Computed values

bare TiN(100), surface Ti atom (bonded to H and 5 N; 0.1 Å below the adsorbate-free surface's top heavy atom; one of 4 alike) beside reacted trisilylamine (rearranged), coverage 0.86 per nm² by r²SCAN on r²SCAN+rVV10 geometries (remark: other products may be lower) => Q_Bader of Ti (ground state) 1.81 e, Bader atomic charge q(Ti) in the core-hole final state, hole charge counted 1.43 e, CLS_max − CLS_min for Ti 2p3/2 over like atoms (initial state) 0.17 eV
bare rutile-phase TiO2 (110) substrate, surface Ti atom (bonded to 5 O; 1.4 Å below the surface's top heavy atom; one of 6 alike) by r²SCAN on r²SCAN+rVV10 geometries => Q_Bader of Ti (ground state) 2.29 e
W2C in P-31m, Ti migration by the interstitial mechanism by r2SCAN meta-GGA => Q_Bader(Ti), lowest-energy state 1.18 e, Ti magnetic moment in the lowest-energy configuration 0.0 Bohr magnetons, defect-induced volume change upon relaxation, lowest-energy state 13.8 Å³, shortest Ti-C distance in the lowest-energy state 2.22 Å, shortest Ti-W distance in the lowest-energy state 2.34 Å
TaC (tantalum(IV) carbide) in No. 225, titanium diffusion via vacancies, substitutional on the Ta site, paired with V_Ta by r2SCAN meta-GGA => Bader charge on Ti at the saddle point 1.66 e, transition-state titanium magnetic moment 0.0 Bohr magnetons, relaxation volume ΔV_rel at the transition state 4.0 Å³, shortest Ti-C interatomic distance at the saddle point 2.09 Å, shortest Ti-Ta interatomic distance at the saddle point 2.61 Å
orthorhombic Hf0.5Zr0.5O2 between TiN(111) electrodes, Ti atom (bonded to 3 N at 2.05 to 2.14 Å, 1 O at 2.19 Å and 1 Hf at 3.46 Å; in the electrode's outer plane that the polarization points away from) in a stack by r2SCAN meta-GGA (remark: one small model of the interface; the stack's own moments are left out) => topological (Bader) charge of Ti in the ground state 1.28 e
clean C54-TiSi2(001), surface Ti atom (bonded to H and 8 Si; level with the adsorbate-free surface's top heavy atom) beside intact adsorbed SiH2Cl2, adsorption density 0.64 nm⁻² by r²SCAN on r²SCAN+rVV10 geometries (remark: the thin slab distorts; the surface is metastable, as it has a lower form; at best metastable, as a reacted form is lower) => Q_Bader of Ti (ground state) 1.28 e, Bader atomic charge q(Ti) in the core-hole final state, hole charge counted 0.87 e
W2N (ditungsten nitride) in No. 141, titanium diffusion via vacancies, substitutional on the W site, paired with V_W by r2SCAN meta-GGA => Bader charge on Ti at the saddle point 1.41 e, transition-state titanium magnetic moment 0.0 Bohr magnetons, relaxation volume ΔV_rel at the transition state 1.6 Å³, shortest Ti-N interatomic distance at the saddle point 1.99 Å, shortest Ti-W interatomic distance at the saddle point 2.49 Å
hydroxylated m-HfO2(-111) with terminal and bridging OH coverages of 2.3 and 2.3 nm⁻², Ti atom (in C9H21O3Ti; bonded to 3 O, and to 2 O of the surface) of the adsorbed product of the step O-H* + Ti(OiPr)4 → O-Ti(OiPr)3* + iPrOH, adsorption density 0.76 nm⁻² by r²SCAN on r²SCAN+rVV10 geometries (remark: the product may have lower forms) => Q_Bader of Ti (ground state) 2.24 e, Bader atomic charge q(Ti) in the core-hole final state, hole charge counted 2.03 e, core-hole-induced increase in the adsorbate's Bader electron count (overestimates CT) 0.52
TiN(001)/a-HfO2/TiN(001) stack with 5.2 extra O atoms per nm², Ti atom (bonded to 5 N at 2.04 to 2.14 Å and 1 Cl at 2.42 Å; bonded to the added Cl; in the electrode's outer plane) at Cl on O's site (2.3 Å into the amorphous HfO2 from the electrode's outer plane) in a stack by r2SCAN meta-GGA (remark: one small model of the interface; the stack has a lower, rebuilt form) => topological (Bader) charge of Ti in the ground state 1.95 e
lone Ti atom on a substrate-free h-BN monolayer with a four-atom hole left by taking out one N and its three nearest neighbours, at its final position after adsorption by r²SCAN+rVV10 => QTAIM charge of Ti 2.07 e, μ_Ti (Hirshfeld) 0.01 Bohr magnetons, total spin magnetic moment 2 Bohr magnetons, minimum Ti–N separation 1.88 Å, minimum Ti–B separation 2.58 Å
amorphous InGaZnO4 with a surface OH density of 6.9 nm⁻², Ti atom (in Cl3Ti; bonded to 3 Cl, and to 2 O of the surface) of the adsorbed product of the step O-H* + TiCl4 → O-TiCl3* + HCl, adsorption density 0.86 nm⁻² by r²SCAN on r²SCAN+rVV10 geometries (remark: one small patch, and a learned potential made the glass; the surface is metastable, as it has a lower form; the product may have lower forms) => Q_Bader of Ti (ground state) 2.12 e
(010)-oriented monoclinic ZrO2 between two (001)-oriented TiN electrodes with O added at an areal density of 5.5 nm⁻², added Ti atom (bonded to 6 O at 1.88 to 2.11 Å; 3.1 Å into the monoclinic ZrO2(010) from the electrode's outer plane) at Ti on Zr's site (3.0 Å into the monoclinic ZrO2(010) from the electrode's outer plane) in a stack by r2SCAN meta-GGA (remark: one small model of the interface) => topological (Bader) charge of Ti in the ground state 2.33 e, electron accumulation on the atom upon its core ionization, counted over bands within approx. 1 eV of the Fermi level 1.15